compound  space group  case  functional  remark  result
Ni3Al  Fm-3m, #225  -  GGA-PBE  doubtful  electronic DOS in a window of about ±0.2 eV centered on the Fermi energy 0.748 states/eV per atom
Ni2AgSn  F-43m  -  revPBE  -  electronic DOS in a window of about ±0.2 eV centered on the Fermi energy 0.649 states/eV per atom; avg. Fermi velocity v_F 5.509 10⁵ m/s
Ta2VP3  P-6  -  DFT-LDA  -  electronic DOS in a window of about ±0.2 eV centered on the Fermi energy 0.490 states/eV per atom
TaSi3C2Ge2  Pm, #6  [100] axis strained uniaxially by -0.8%  GGA-PBE  -  electronic DOS in a window of about ±0.2 eV centered on the Fermi energy 0.175 states/eV per atom
Cr4MnFeB4  P4/m  +1.5% uniaxial strain along [001]  GGA-PBEsol  -  electronic DOS in a window of about ±0.2 eV centered on the Fermi energy 0.794 states/eV per atom; spin polarisation near the Fermi level 7.79 %; highest spin moment of any atom 1.438 μ_B; E_strain 2.114 meV atom⁻¹; uniaxial tensile stress (negative in compression) 4.920 GPa
Zr3C  P6322, #182  -  DFT-LDA  -  electronic DOS in a window of about ±0.2 eV centered on the Fermi energy 0.965 states/eV per atom
fcc Zr  -  -  GGA-PBE  -  electronic DOS in a window of about ±0.2 eV centered on the Fermi energy 1.417 states/eV per atom
RuCoTiSi6  I4mm, #107  -  GGA-PBE  -  electronic DOS in a window of about ±0.2 eV centered on the Fermi energy 0.443 states/eV per atom
Ni3Al4  R-3m, #166  applied [0001]–[1-100] shear of +4.5%  GGA-PBEsol  -  electronic DOS in a window of about ±0.2 eV centered on the Fermi energy 0.566 states/eV per atom; E_strain 5.189 meV atom⁻¹; σ_shear 2.920 GPa
O3-NaVS2  R-3m  on the lattice of NaCrS2  GGA-PBE  -  electronic DOS in a window of about ±0.2 eV centered on the Fermi energy 1.027 states/eV per atom; avg. Fermi velocity v_F 0.814 10⁵ m/s; spin polarisation near the Fermi level 99.93 %; highest spin moment of any atom 1.787 μ_B
Ni6BAs2  P-62m, #189  in the Ni6BSi2 lattice  GGA-PBEsol  -  electronic DOS in a window of about ±0.2 eV centered on the Fermi energy 0.188 states/eV per atom
rock-salt YS  Fm-3m  -  r²SCAN  -  electronic DOS in a window of about ±0.2 eV centered on the Fermi energy 0.439 states/eV per atom; avg. Fermi velocity v_F 9.026 10⁵ m/s